Simulation summary

| Compound | Symmetry | System | Functional | Net spin moment of the cell [μB] | Largest spin moment on one atom [μB] |
|---|---|---|---|---|---|
| alpha-Si3N4 | P31c | neutral Si vacancy (site 2 of 2), 28-atom cell | PBEsol+D3(BJ) | 4 | 0.322 |